Simulation summary

- BaSnF6 (R-3), (01-12) surface, ending in F over F, from the bulk band edges: HSE06 valence band maximum below the vacuum level 11.15 eV
- tetragonal La2Mn2O3Se2(101) (I4/mmm, #139), MnO termination above La, from the bulk band edges: r2SCAN electron affinity χ 1.91 eV